Simulation summary

Task: estimate the PET-OMat-S (machine-learned potential) result for HfZrRh2As2 [P-4m2].
Answer: elastic stiffness c44 65.39 GPa, Voigt-Reuss-Hill Poisson ratio ν_VRH 0.332, longitudinal wave speed c_L in a polycrystal 4.786 km s⁻¹, polycrystalline transverse sound velocity 2.403 km s⁻¹ and Θ_D (elastic) 301.5 K

Task: estimate the PET-OMat-S (machine-learned potential) result for CoCaGeSi2 [I4mm].
Answer: elastic stiffness c44 41.48 GPa, Voigt-Reuss-Hill Poisson ratio ν_VRH 0.307, longitudinal wave speed c_L in a polycrystal 5.681 km s⁻¹, polycrystalline transverse sound velocity 3.000 km s⁻¹ and Θ_D (elastic) 390.6 K

Q: What does PET-MAD-S 1.6 (machine-learned potential) give for SnWHf [I4/mmm]?
A: The elastic stiffness c44 is 57.66 GPa and the Voigt-Reuss-Hill Poisson ratio ν_VRH is 0.396.

Q: What does SevenNet-l3i5 (machine-learned potential) give for ordered Mg0.2Zn0.8O [I4/m]?
A: The elastic stiffness c44 is 82.17 GPa, the Voigt-Reuss-Hill Poisson ratio ν_VRH is 0.326, the longitudinal wave speed c_L in a polycrystal is 6.482 km s⁻¹, the polycrystalline transverse sound velocity is 3.294 km s⁻¹ and the Θ_D (elastic) is 508.4 K.

Task: estimate the PET-MAD-S 1.6+D3(BJ) (machine-learned potential) result for CaCs2H2F2 [I4/mmm].
Answer: elastic stiffness c44 8.67 GPa, Voigt-Reuss-Hill Poisson ratio ν_VRH 0.246, longitudinal wave speed c_L in a polycrystal 3.529 km s⁻¹, polycrystalline transverse sound velocity 2.049 km s⁻¹ and Θ_D (elastic) 240.9 K

Task: estimate the MACE-MPA-0 (machine-learned potential) result for InYCO [R-3m].
Answer: elastic stiffness c44 39.82 GPa, Voigt-Reuss-Hill Poisson ratio ν_VRH 0.309, longitudinal wave speed c_L in a polycrystal 5.778 km s⁻¹, polycrystalline transverse sound velocity 3.036 km s⁻¹ and Θ_D (elastic) 398.2 K

Q: What does PET-OMat-S (machine-learned potential) give for Cd6S4SeTe [P3m1]?
A: The elastic stiffness c44 is 13.63 GPa, the Voigt-Reuss-Hill Poisson ratio ν_VRH is 0.349, the longitudinal wave speed c_L in a polycrystal is 3.732 km s⁻¹, the polycrystalline transverse sound velocity is 1.797 km s⁻¹ and the Θ_D (elastic) is 197.3 K.

Q: What does MACE-MPA-0 (machine-learned potential) give for ZnCuPt2 [P4/mmm]?
A: The elastic stiffness c44 is 85.75 GPa, the Voigt-Reuss-Hill Poisson ratio ν_VRH is 0.335, the longitudinal wave speed c_L in a polycrystal is 4.102 km s⁻¹, the polycrystalline transverse sound velocity is 2.045 km s⁻¹ and the Θ_D (elastic) is 281.8 K.

Q: What does DFT-PBEsol give for Ti2HfBa3O9 [P-3m1]?
A: The elastic stiffness c44 is 111.8 GPa, the largest normal-mode wavenumber at the simulation cell's Brillouin-zone center is 781.5 1/cm, the Voigt-Reuss-Hill Poisson ratio ν_VRH is 0.238, the longitudinal wave speed c_L in a polycrystal is 6.810 km s⁻¹, the polycrystalline transverse sound velocity is 3.994 km s⁻¹ and the Θ_D (elastic) is 559.5 K.

Q: What does DFT-PBEsol give for CaIn3 [Pm-3m]?
A: The elastic stiffness c44 is 28.53 GPa, the orientationally averaged unscreened plasma frequency is 7.230 eV, the ⟨ρλ⟩ (orientational average) is 10.12 10⁻¹⁶ Ω m², the Voigt-Reuss-Hill Poisson ratio ν_VRH is 0.258, the longitudinal wave speed c_L in a polycrystal is 3.459 km s⁻¹ and the polycrystalline transverse sound velocity is 1.975 km s⁻¹.

Task: estimate the EAM (force field) result for TiAg5 [P4/mmm].
Answer: elastic stiffness c44 45.93 GPa, Voigt-Reuss-Hill Poisson ratio ν_VRH 0.368, longitudinal wave speed c_L in a polycrystal 3.913 km s⁻¹, polycrystalline transverse sound velocity 1.786 km s⁻¹ and Θ_D (elastic) 231.8 K

Q: What does SevenNet-l3i5 (machine-learned potential) give for W2Pb3N6 [I4/mmm]?
A: The elastic stiffness c44 is 16.01 GPa, the Voigt-Reuss-Hill Poisson ratio ν_VRH is 0.387, the longitudinal wave speed c_L in a polycrystal is 3.789 km s⁻¹, the polycrystalline transverse sound velocity is 1.627 km s⁻¹ and the Θ_D (elastic) is 218.4 K.

Task: estimate the PET-OMAD-S (machine-learned potential) result for Sn8Si7C [R3m].
Answer: elastic stiffness c44 21.08 GPa, Voigt-Reuss-Hill Poisson ratio ν_VRH 0.312, Vickers hardness predicted by an empirical model 3.960 GPa, longitudinal wave speed c_L in a polycrystal 4.500 km s⁻¹, polycrystalline transverse sound velocity 2.353 km s⁻¹ and Θ_D (elastic) 266.7 K

Task: estimate the DFT-PBEsol result for ScIrCoGa [F-43m].
Answer: elastic stiffness c44 100.5 GPa, Voigt-Reuss-Hill Poisson ratio ν_VRH 0.301, longitudinal wave speed c_L in a polycrystal 5.269 km s⁻¹, polycrystalline transverse sound velocity 2.812 km s⁻¹ and Θ_D (elastic) 389.0 K

Q: What does EAM (force field) give for W3Mo3Pt2 [P-4m2]?
A: The elastic stiffness c44 is 55.70 GPa, the Voigt-Reuss-Hill Poisson ratio ν_VRH is 0.397, the longitudinal wave speed c_L in a polycrystal is 3.669 km s⁻¹, the polycrystalline transverse sound velocity is 1.514 km s⁻¹ and the Θ_D (elastic) is 198.8 K.

Task: estimate the MACE-MPA-0 (machine-learned potential) result for CuPt2Hf [P4/mmm].
Answer: elastic stiffness c44 81.78 GPa, Voigt-Reuss-Hill Poisson ratio ν_VRH 0.330, longitudinal wave speed c_L in a polycrystal 4.316 km s⁻¹, polycrystalline transverse sound velocity 2.176 km s⁻¹ and Θ_D (elastic) 291.1 K

Q: What does DFT (LDA) give for SnCaS2 [P4/mmm]?
A: The elastic stiffness c44 is 20.20 GPa, the Voigt-Reuss-Hill Poisson ratio ν_VRH is 0.269, the longitudinal wave speed c_L in a polycrystal is 5.273 km s⁻¹, the polycrystalline transverse sound velocity is 2.965 km s⁻¹ and the Θ_D (elastic) is 347.6 K.

Q: What does SevenNet-l3i5 (machine-learned potential) give for Cu2LiBa [R3m]?
A: The elastic stiffness c44 is 8.27 GPa, the Voigt-Reuss-Hill Poisson ratio ν_VRH is 0.301, the longitudinal wave speed c_L in a polycrystal is 3.193 km s⁻¹, the polycrystalline transverse sound velocity is 1.704 km s⁻¹ and the Θ_D (elastic) is 197.6 K.

Task: estimate the EAM (force field) result for Pt3Ni2Ag [P4/mmm].
Answer: elastic stiffness c44 66.75 GPa, Voigt-Reuss-Hill Poisson ratio ν_VRH 0.375, longitudinal wave speed c_L in a polycrystal 3.938 km s⁻¹, polycrystalline transverse sound velocity 1.760 km s⁻¹ and Θ_D (elastic) 247.5 K

Task: estimate the hybrid DFT (HSE06) result for CuPdScY [F-43m].
Answer: elastic stiffness c44 22.18 GPa, Voigt-Reuss-Hill Poisson ratio ν_VRH 0.364, longitudinal wave speed c_L in a polycrystal 4.423 km s⁻¹, polycrystalline transverse sound velocity 2.047 km s⁻¹ and Θ_D (elastic) 254.7 K

Q: What does SevenNet-l3i5 (machine-learned potential) give for AlGa3In3As7 [R3m]?
A: The elastic stiffness c44 is 23.08 GPa, the Voigt-Reuss-Hill Poisson ratio ν_VRH is 0.293, the Vickers hardness predicted by an empirical model is 3.936 GPa, the longitudinal wave speed c_L in a polycrystal is 4.222 km s⁻¹, the polycrystalline transverse sound velocity is 2.285 km s⁻¹ and the Θ_D (elastic) is 255.4 K.

Q: What does HSEsol give for NiGeO3 [R-3]?
A: The elastic stiffness c44 is 102.3 GPa, the maximum spin magnetic moment on a single atom is 1.730 Bohr magnetons, the Voigt-Reuss-Hill Poisson ratio ν_VRH is 0.291, the longitudinal wave speed c_L in a polycrystal is 7.753 km s⁻¹, the polycrystalline transverse sound velocity is 4.210 km s⁻¹ and the Θ_D (elastic) is 664.2 K.

Q: What does DFT-PBEsol give for AlScO3 [Pm-3m]?
A: The elastic stiffness c44 is 129.8 GPa, the Voigt-Reuss-Hill Poisson ratio ν_VRH is 0.234, the longitudinal wave speed c_L in a polycrystal is 9.696 km s⁻¹, the polycrystalline transverse sound velocity is 5.711 km s⁻¹ and the Θ_D (elastic) is 892.9 K.
When AlScO3 (Pnma) is measured, the transverse speed of sound is 4.86 km/s (polycrystal, bulk density 4.15 g/cm3). When AlScO3 (perovskite, Pnma) is measured, the longitudinal speed of sound is 10.08 km/s (isotropic aggregate value).

Task: estimate the DFT (LDA) result for RhRb2CsF6 [R-3].
Answer: elastic stiffness c44 7.29 GPa, largest normal-mode wavenumber at the simulation cell's Brillouin-zone center 541.3 1/cm, energy relative to the composition-weighted average of Cs3RhF6 and Rb3RhF6 in their R-3 forms 19.27 meV/atom, Voigt-Reuss-Hill Poisson ratio ν_VRH 0.426, longitudinal wave speed c_L in a polycrystal 3.134 km s⁻¹ and polycrystalline transverse sound velocity 1.127 km s⁻¹